| crystal | symmetry | method | remark | result | observed |
|---|---|---|---|---|---|
| Mg2Pd2H(010) | Cmce, No. 64 | DFT-PBEsol | - | surface energy per unit area 1.08 J/m^2 | - |
| YRu2O5 | Pnma, No. 62 | DFT-r2SCAN | - | calculated density 7.06 g cm⁻³; cohesion energy 5.84 eV atom⁻¹; total density of states (TDOS) at E_F 0.314 per eV per atom | - |
| TiRuO4 | I41md, No. 109 | r2SCAN+U | - | calculated density 5.58 g cm⁻³; decomposition energy (negative if stable) 41 meV per atom; total density of states (TDOS) at E_F 0.07 per eV per atom | - |
| W3Mn2B4 | Imm2 | DFT-r2SCAN | the magnetic order is undecided | net spin moment 0.60 Bohr magnetons per atom | - |
| Co2VO4 | Pmn21 | r2SCAN+U | - | maximum local magnetic moment 2.55 μ_B; magnetic polarization J 0.63 T; lowest energy among non-FM spin configurations, referenced to FM -19 meV per magnetic atom | Co2VO4 (spinel, Fd-3m): saturation moment per atom 0.03 μB (4 K) |
| BeB2C2 | P63/mmc, No. 194 | DFT-r2SCAN | - | volume per atom 7.8 Å^3/atom | - |
| Pd4SnH2 | C2 | DFT-r2SCAN | - | computed VBM–CBM gap 0.00 eV | - |
| ScTi3N5 | C2/m, No. 12 | DFT-r2SCAN | - | net spin moment 0.00 Bohr magnetons per atom | - |
| Mg3Co2Ru | Fd-3m | DFT-r2SCAN | - | ΔE_f 0.03 eV atom⁻¹ | - |
| In2CrTe6 | P-1, No. 2 | r2SCAN+rVV10 | - | decomposition energy (negative if stable) 107 meV per atom; cohesion energy 2.93 eV atom⁻¹ | - |
| TaNb7Mn16Sn8 | I4mm | DFT-r2SCAN | - | shear modulus of elasticity 47 GPa; tensile modulus 122 GPa | - |
| Ga5RuO4 | P4/mmm, No. 123 | DFT-r2SCAN | - | volume per atom 13.0 Å^3/atom | - |